DFT results

r2SCAN meta-GGA run on Rh6 Zn5 Zr1 (Cmmm) finished: DOS(E_F) = 0.36 per eV per atom
r2SCAN meta-GGA run on V3CrPd12 (P4/mmm) finished: DOS(E_F) = 0.89 per eV per atom
r2SCAN meta-GGA run on Ir1 Si1 Tb1 (Pnma) finished: DOS(E_F) = 0.36 per eV per atom
r2SCAN meta-GGA run on Fe2 Hf3 In3 (P-62m) finished: DOS(E_F) = 0.41 per eV per atom
r2SCAN meta-GGA run on Ce1 Rh1 Sb1 (Pnma) finished: DOS(E_F) = 0.98 per eV per atom
r2SCAN meta-GGA run on Fe4 Ga1 Ta1 (F-43m) finished: DOS(E_F) = 0.46 per eV per atom
r2SCAN meta-GGA run on NaCu3MnS4 (P-43m) finished: DOS(E_F) = 0.36 per eV per atom
r2SCAN meta-GGA run on P1 S1 U1 (P4/nmm) finished: DOS(E_F) = 0.46 per eV per atom
r2SCAN meta-GGA run on LaZn (Pmma) finished: DOS(E_F) = 0.99 per eV per atom
r2SCAN+rVV10 run on NaCl-type PrBi finished: DOS(E_F) = 0.12 per eV per atom
r2SCAN+rVV10 run on As2 La4 P1 Te1 (P2/m) finished: DOS(E_F) = 0.27 per eV per atom
r2SCAN meta-GGA run on SrCaNi10 (Pmmm) finished: DOS(E_F) = 0.89 per eV per atom
r2SCAN+rVV10 run on Ag1 Bi1 Mg1 Te3 (P21/m) finished: DOS(E_F) = 0.011 per eV per atom
r2SCAN meta-GGA run on LaPd4GaAl2 (R-3m) finished: DOS(E_F) = 0.45 per eV per atom
r2SCAN meta-GGA run on Al1 Mg5 Sc6 (Cmmm) finished: DOS(E_F) = 1.00 per eV per atom
r2SCAN meta-GGA run on Au4 Ba1 Sr2 (Immm) finished: DOS(E_F) = 0.43 per eV per atom
r2SCAN meta-GGA run on In1 Mg4 Pd5 (P4/mmm) finished: DOS(E_F) = 0.36 per eV per atom
r2SCAN meta-GGA run on Co2 Y2 Zn3 (C2/m) finished: DOS(E_F) = 0.48 per eV per atom
r2SCAN meta-GGA run on Cu2GaTeS2 (Cc) finished: DOS(E_F) = 0.52 per eV per atom
r2SCAN meta-GGA run on Pt1 Ru2 Ti3 (P4/mmm) finished: DOS(E_F) = 0.80 per eV per atom
r2SCAN meta-GGA run on Ba1 Ga2 Ir1 Rh1 (I-4m2) finished: DOS(E_F) = 0.24 per eV per atom
r2SCAN meta-GGA run on CaAg4Zn2Al (R-3m) finished: DOS(E_F) = 0.30 per eV per atom
r2SCAN meta-GGA run on Fe1 Sc1 Zr1 (C2/m) finished: DOS(E_F) = 0.82 per eV per atom
r2SCAN meta-GGA run on Al5 La2 Ni3 (Ibam) finished: DOS(E_F) = 0.38 per eV per atom
r2SCAN meta-GGA run on Au1 Ca2 P1 (Amm2) finished: DOS(E_F) = 0.13 per eV per atom
r2SCAN meta-GGA run on Cu1 Si4 Zr4 (C2/m) finished: DOS(E_F) = 0.36 per eV per atom
r2SCAN meta-GGA run on ZrV2B6 (P6/mmm) finished: DOS(E_F) = 0.40 per eV per atom
r2SCAN meta-GGA run on Fe1 Si3 Tm3 (C2/m) finished: DOS(E_F) = 0.45 per eV per atom
r2SCAN meta-GGA run on Al8 Fe4 Mg1 (I4/mmm) finished: DOS(E_F) = 0.42 per eV per atom
r2SCAN meta-GGA run on Mg1 Rh2 V1 (Fm-3m) finished: DOS(E_F) = 0.70 per eV per atom
r2SCAN+rVV10 run on Ag2 Al1 Ge1 Se4 (I-4) finished: DOS(E_F) = 0.36 per eV per atom
r2SCAN+rVV10 run on Se4 Sn1 Ti1 (C2/m) finished: DOS(E_F) = 0.25 per eV per atom